DFT results

harmonic transition-state theory on RPBE//rev-vdW-DF2 run on cyclo[CH(SiI)CHCHCHCH]_ads → Cp_ads + SiI_ads on IrSi(011) (Si termination, b < a < c) (remark: an adsorbate has partly split; no saddle, as the path falls straight to the products; further bonds break past the saddle) finished: log10 of the reverse rate coefficient in s⁻¹ per surface site at 300 °C, for unit coverages of the reacting species = 12.0
harmonic transition-state theory on RPBE//rev-vdW-DF2 run on *Co(CO)₃(NO) → *Co(CO)₃ + *NO on the Si-terminated (111) facet of CoSi₂ (remark: the path may rise further; only an estimate, as no saddle converged) finished: log10 of the reverse rate coefficient in s⁻¹ per surface site at 300 °C, for unit coverages of the reacting species = 1.7, common logarithm of the reaction probability per molecule striking the surface from the gas at 300 °C = -13.9
harmonic transition-state theory on optB88-vdW//rev-vdW-DF2 run on surface reaction SiH(CH₃)₂_ads → Si(CH₃)₂_ads + H_ads on single-crystal Ru(0001) (remark: the same calculation in rev-vdW-DF2 missed its lab check on barriers) finished: log10 of the reverse rate coefficient in s⁻¹ per surface site at 300 °C, for unit coverages of the reacting species = 12.5
harmonic transition-state theory on RPBE//rev-vdW-DF2 run on reaction Ta(CH₃)Cl₄* + H* → TaCl₄* + CH₄* on Al-terminated Al₃Ta(110) (remark: the program warned about an electronic state) finished: log10 of the reverse rate coefficient in s⁻¹ per surface site at 300 °C, for unit coverages of the reacting species = -7.7